## Mg2Rh3Ga in Cmmm
DFT-r2SCAN results
formation energy from the elements: -0.65 eV per atom

## K3SmSb2O6 in P-3m1
DFT-r2SCAN results
formation energy from the elements: -2.15 eV per atom

## VCr2B4 in Immm, no spin
DFT-r2SCAN results
formation energy from the elements: -0.56 eV per atom

## NiRh8 in I4/mmm
DFT-r2SCAN results
formation energy from the elements: 0.03 eV per atom

## NdZnSbO in P4/nmm
DFT-r2SCAN results
formation energy from the elements: -1.85 eV per atom

## TiV2GeN in Cmcm, no spin
DFT-r2SCAN results
formation energy from the elements: -0.94 eV per atom

## LuMgCuAs2 in P3m1
DFT-r2SCAN results
formation energy from the elements: -0.92 eV per atom

## CrTiO3(OH) in Pmc2_1
r2SCAN+U results
formation energy from the elements: -2.50 eV per atom

## Pb16Ti7SiO32 in Cm
r2SCANh results
formation energy from the elements: -2.06 eV per atom

## cubic NaWO3
DFT-r2SCAN results
formation energy from the elements: -2.29 eV per atom

## UTi3Tc4 in Pmmm
DFT-r2SCAN results
formation energy from the elements: -0.47 eV per atom

## Mg7In8ReF40 in P-1
DFT-r2SCAN results
formation energy from the elements: -3.05 eV per atom